DFT results

InSc3O6 [Pm], at 2 GPa | r²SCAN | electron effective mass 0.53 m_0